r2SCAN predicts that GaNiZnBa (R3m, no. 160) has a density of states within about 0.2 eV of the Fermi energy of 0.602 states/eV per atom, a mean carrier speed at the Fermi energy of 4.314 10⁵ m/s, an isotropically averaged Drude plasma energy of 4.227 eV, a Drude ħω_p (ab-plane component) of 4.937 eV, a c-axis Drude plasma frequency of 2.203 eV and a product of resistivity and electron mean free path, averaged over directions of 16.41 10⁻¹⁶ Ω m².
PET-OMAD-S (machine-learned potential) gives Cd4Hg2S3Se3 (Cm) an average volume per atom of 26.6 Å³/atom.
PBEsol predicts that Cu2SbTe (P-6m2, no. 187) (remark: doubtful) has a mean carrier speed at the Fermi energy of 8.195 10⁵ m/s.
BLYP gives CuCdPbMgTe4 (P2/m, no. 10) a density of states within about 0.2 eV of the Fermi energy of 0.472 states/eV per atom.
r2SCAN predicts that A-type Y2O3 (P-3m1, no. 164) has a calculated bandgap of 4.69 eV. Experimentally, Y2O3 (cubic, Ia-3) has a band gap of 5.6 eV.
LDA gives NbCuIn2 (P4/mmm) a ΔE_f of -0.01 eV/atom.
PET-OMat-S (machine-learned potential) predicts that Sr2Zn3Ge (Pmm2) has an average volume per atom of 25.8 Å³/atom.
SCAN gives TiCuNi2 (I4/mmm, no. 139) (remark: doubtful: it includes the strain energy of another functional's geometry) a ΔE_f of -0.38 eV/atom.